DFT results

* clean (110) surface of tantalum, surface Ta atom (bonded to 10 Ta, and to O of the adsorbate; 0.1 Å above the adsorbate-free surface's top heavy atom; one of 4 alike) beside reacted O2 (split into 2 × O (on Ta)), θ = 0.81 nm⁻²: r2SCAN+rVV10 (remark: other products may be lower) lower end of the Ta–Ta bond-length range 2.81 angstrom, Ta-Ta bond length (max) 3.34 angstrom, Ta(surface)-O(adsorbate) bond distance 2.04 angstrom
* initially bare Au(100), after adsorbing 8.9 H per nm², 1.34 nm² cell: r2SCAN+rVV10 n_bb,broken per simulation cell 0
* O-vacancy defect near the interface between HfO2 and GaN(0001), 3.7 Å deep in a-HfO2 on Ga-face GaN (0001), interface 1, 3 Hf neighbours, Fermi level at the GaN valence-band maximum, chemical potential from the O2 molecule: r2SCAN meta-GGA (remark: one site in one model; not converged with the cell's size; not checked against measurements) E^f (q = +1) 3.51 eV
* NiCl2(10-14) with one added NiCl2 unit, reaction Ni(Me2amd)* + Cl* + H(Me2amd)(g) → Ni(Me2amd)2* + HCl(g) (Me2amd = N,N'-dimethylacetamidinate) at the added Ni atom (originally bonded to 4 Cl), 1.44 nm² cell: HSE06-D3(BJ)//r2SCAN+rVV10 (remark: not checked against measurements; another spin state is close in energy) ΔE_uptake of the ligand 0.20 eV
* intermediate in the aqueous cleavage of the Sn-O bond of Sn(CH3)(OH)2-OSn(OH)2CH3 (a cluster model of a tin-oxo resist) by HF, 3 further explicit waters, etchant at 1 mol/L, a path on which the metal first binds the new group; at this point: with the bond whole and a new group other than water on the metal: B3LYP-D4/C-PCM length of the Sn–O bond to the leaving group 2.092 angstrom, length of the new Sn-F bond 2.042 angstrom, angle of the new bond relative to the bond to the leaving group 86 deg
* Si2H6 adsorbate on the (110) face of fluorinated rutile SnO2, 4.7 terminal F/nm² and 4.7 bridging F/nm², coverage 0.78 per nm², reacted: split into SiH2F (with F from the surface, on F) and SiH4 (unbound), 1 Si-H and 1 Si-Si bonds opened and 1 Si-H bond formed: rev-vdW-DF2//r2SCAN+rVV10 (remark: not checked against measurements; electrons probably enter the slab's conduction band, so it's sensitive to the cell and method; depends on the slab's thickness; other products may be lower) reactive adsorption energy from the gas (negative if exothermic) -2.80 eV
* GaAs (F-43m) at a substitutional Ti doping level of 6.9×10²⁰ cm⁻³ (Ga-site dopant fraction x = 3.12%), regular array of uncharged dopant atoms, r2SCAN-optimized cell of the undoped host, site point group -42m, spin-orbit effects omitted: TASK on r2SCAN geometries (remark: not checked against measurements; another form is close in energy, and other methods may prefer it) computed mean energy of the second-lowest majority-spin in-gap impurity band relative to the VBM 1.22 eV, computed bottom of the second-lowest majority-spin impurity band in the gap above the valence band edge 1.17 eV, computed top of the second-lowest majority-spin impurity band in the band gap, measured from the valence-band maximum 1.27 eV, occupation of the second majority-spin in-gap impurity band counted up from the lowest 0.0 %, second-lowest majority-spin in-gap impurity-band weight on Ti 82 %, projection of the second-lowest majority-spin in-gap impurity band onto the atoms adjacent to Ti 2 %
* B1 MgO, Tc_Mg defect, net magnetization 3 μB (q = +2), 2 μB (q = +1): HSE06 hybrid DFT charge-state transition level (2+/+) referenced to the VBM 2.93 eV, charge-state transition level (2+/+) under the CBM 3.61 eV
* (0001) face of bare ruthenium, ordered monolayer of the phosphonic acid C6H6F9O3P (R-PO(OH)2 → RPO3H* + ½ H2, R = 1H,1H,2H,2H-perfluorohexyl), 2.27 molecules/nm², 1 per cell: optB88-vdW on rev-vdW-DF2 geometries (remark: not checked against measurements; noisy by about 0.05 eV) φ (uncoated substrate) 5.32 eV
* 3C-SiC, Co_i defect, -1 charge state, 1 × 10²⁰ defects per cm³, excluding phonon scattering by free carriers: HSE06 (partly with r2SCAN force constants) + T-matrix and Boltzmann transport (remark: the same calculation in r2SCAN missed its lab check on dopants that give free carriers; the defect's scattering is probably a little low) average inverse relaxation time for phonon-defect scattering at 2 THz 0.44 ns⁻¹, average inverse relaxation time for phonon-defect scattering at 3 THz 3.4 ns⁻¹, average inverse relaxation time for phonon-defect scattering at 4 THz 23 ns⁻¹, average inverse relaxation time for phonon-defect scattering at 6 THz 330 ns⁻¹, average inverse relaxation time for phonon-defect scattering at 8 THz 83 ns⁻¹, average inverse relaxation time for phonon-defect scattering at 12 THz 50 ns⁻¹
* Mo((CH3)3CN)2(N(CH3)2)2 adsorbed on Mo(321) precovered with 1.8 (CH3)3CN per nm², supercell area of 1.67 nm²: r2SCAN+rVV10//rev-vdW-DF2 (remark: the same calculation in rev-vdW-DF2 missed its lab check on clean surfaces; it may split as it lands; an adsorbed state may be short-lived) weakening of adsorption relative to the clean surface (positive if weaker) 1.10 eV
* non-polar orthorhombic (Pbcn) HfO2 with La on 3.12% of the cation sites, Y on 3.12% of the cation sites and compensating vacancies on 1.56% of the O sites, stress-free, one quasi-random Hf30LaYO63 cell: r2SCAN+rVV10 (remark: not checked against measurements) shortest edge length of the pseudo-cubic unit cell 4.953 angstrom, intermediate pseudo-cubic cell parameter 5.212 angstrom, longest pseudocubic lattice parameter 5.667 angstrom
* chlorine transfer to the surface (SiCl4* → SiCl3* + Cl*) on Si-terminated TaSi2(10-12) with an initial Si adatom density of 11.8 nm⁻², supercell area of 1.53 nm²: rev-vdW-DF2 (remark: this method missed its lab check on clean surfaces' barriers; DFT didn't follow the whole path) E_TS − E_IS, with the adsorbed reactant as initial state 0.53 eV, apparent activation barrier, referenced to the gas-phase reactant 0.05 eV
* amorphous gallium-zinc oxide (2:1 Ga:Zn), O atom (bonded to 2 Ga and 1 Zn; 3.11 Å from the defect) at an O vacancy holding one H (charge +1; as H on metal; the missing O was bonded to 2 Ga and 1 Zn; nearest metals Ga at 2.1 Å, Zn at 2.4 Å, Ga at 2.5 Å, Ga at 2.6 Å and Zn at 3.2 Å): HSE06 on r2SCAN geometries (remark: such values missed their lab check; a learned potential made the glass) nuclear quadrupole coupling constant C_Q of ¹⁷O 5.54 MHz
* wurtzite AlN with 12.5% Mg on the cation sublattice compensated by V_N on 4.17% of N sites, zero stress, single Al42Mg6N46 SQS, lowest-energy unconstrained switching path found, 48 f.u. reversed: r2SCAN meta-GGA (remark: not checked against measurements) activation barrier for ferroelectric switching 69.6 meV per formula unit
* Si_2O≡Si dangling bond near the Si(001)/HfSiO4 interface, 0.6 Å into the Si from interface 2, the lower (001) face of Si against HfSiO4, total charge 0, reaction: Si• + HCl → Si-Cl + H: HSE06 hybrid DFT (remark: one path at one site in one model; the released atom ends up bonded, not free; an end point may not be fully relaxed; the path dips below its end; not checked against measurements) energy of the final state with respect to the neutral dangling bond plus free HCl 0.55 eV